First-principles data

[GAM] Pt3Ir2PdNi6 [Pmm2, orthorhombic]: DOS near EF (about ±0.4 eV) = 1.355 states/eV per atom, spin polarization near EF = -49.79 %, largest single-site spin moment (m_max) = 0.826 Bohr magnetons
[DFT-LDA] Pd4AuIn [C2/m, monoclinic] (remark: doubtful: it includes the strain energy of another functional's geometry): formation energy from the elements = -0.29 eV/atom
[GGA-PBEsol] CoAg4Ni3 [Pm, monoclinic] (remark: doubtful): ⟨dNN⟩ (Ni site, 12-fold coordination) = 2.657 angstrom
[evGW0@PBEsol] C3H5N3O8 [Cmc21, orthorhombic]: calculated electronic band gap = 7.92 eV